Calculated properties

Compound	Symmetry	Case	Method	Remark	Result
tetragonal MgScZr2C	P4/mmm	-	PET-OMAD-S (machine-learned potential)	-	elastic constant C44 63.63 GPa; Poisson's ratio (Hill average) 0.240; longitudinal speed of sound in a polycrystal 6.500 km/s; transverse speed of sound in a polycrystal 3.803 km/s; elastic Debye temperature 472.7 K
tetragonal CoIrAg	I4mm	-	DFT-PBEsol	without LO-TO splitting	highest zone-center phonon 254 cm⁻¹
rhombohedral SrMgIrGa	R3m	on the lattice of SrMgNiGa	r²SCAN+SOC	-	density of states within about 0.2 eV of the Fermi level 0.519 states/eV per atom
Nb2TaMo4	R3m	-	DFT-PBEsol	-	elastic constant C33 335.0 GPa; elastic constant C44 116.2 GPa; Poisson's ratio (Hill average) 0.327; longitudinal speed of sound in a polycrystal 5.788 km/s; transverse speed of sound in a polycrystal 2.936 km/s; elastic Debye temperature 387.5 K
triclinic InAu2AsSe4	P1	-	GW (G0W0@PBE)	-	calculated smallest direct gap 1.342 eV
tetragonal CaMgIn	P4/nmm	-	DFT-r2SCAN	without LO-TO splitting	highest zone-center phonon 237 cm⁻¹
monoclinic Na2In3Cl5	C2/m	-	DFT-PBEsol	-	volume 26.7 Å³ per atom
hexagonal MgYZn4	P6/mmm	-	HISS	-	calculated band gap 0.00 eV
tetragonal ordered MgS0.4Te0.6	I-4m2	+5.4% shear strain between [110] and [001]	DFT-r2SCAN	without LO-TO splitting	highest zone-center phonon 329 cm⁻¹
rhombohedral B7P3As2Sb2	R3m	-	PET-OMat-S (machine-learned potential)	-	volume 14.2 Å³ per atom
SrAlGaPo4	I222	-	DFT-PBEsol	without LO-TO splitting	highest zone-center phonon 279 cm⁻¹
monoclinic ordered In0.5Al0.25Ga0.25S	Cm	+1% biaxial strain in the (010) plane, other dimensions held	DFT-PBEsol	without LO-TO splitting	highest zone-center phonon 456 cm⁻¹